Computed values

According to r²SCAN+rVV10, O2 adsorbed at the a-SiO2 surface with an F density of 4.1 per nm² (molecularly adsorbed at 0.69 per nm²) (remark: not checked against measurements; one small patch, and a learned potential made the glass; the surface is metastable, as it has a lower form) has an adsorption energy (negative if bound) of -0.21 eV. According to ωB97M-V//r²SCAN+rVV10, MeCHO adsorbed on hydroxylated α-Al2O3(0001), with 15.3 bridging OH per nm² (molecularly adsorbed at 0.73 per nm²) (remark: not checked against measurements) has an adsorption energy (negative if bound) of -0.54 eV. At the RPBE-D3//r²SCAN+rVV10 level, AlMe3 adsorbed on bare Si(111), with adatoms and rest atoms (2×2) (molecularly adsorbed at 0.65 per nm²) (remark: the same calculation in r2SCAN+rVV10 missed its lab check; counts from the monomer, though the vapour can be largely dimers; at best metastable, as a reacted form is lower in r2SCAN+rVV10) shows an adsorption energy (negative if bound) of -0.95 eV. According to r²SCAN+rVV10, SiMe2(NMe2)2 adsorbed on hydroxylated monoclinic HfO2(-111), with 2.3 terminal OH, 2.3 bridging OH and 2.3 H2O per nm² (molecularly adsorbed at 0.76 per nm²) (remark: not checked against measurements) has an adsorption energy (negative if bound) of -0.92 eV.